a mean-field microkinetic model on r²SCAN+rVV10//rev-vdW-DF2 (worse than guessing on published processes) predicts that thermal ALD of ZrSi2 on Si-terminated ZrSi2(021) (axes c < a < b) from ZrCpCl3, then SiH2Cl2 (doses: 10 Pa for 2 s then 100 Pa for 10 s, with 5 s purges) (remark: this model missed its lab check; the model has no sink for the precursor's carbon, so any that stays limits growth; some by-products' volatility is assumed; saturation is unsure, as dense layers rebuild the surface; no growth of ZrSi2, with solid SiC favoured; that may be false, as this functional puts deposition too far uphill) has a net Si deposition per ALD cycle at 400 °C of 0.00 atoms/nm² and a net Zr deposition per ALD cycle at 400 °C of 0.00 atoms/nm².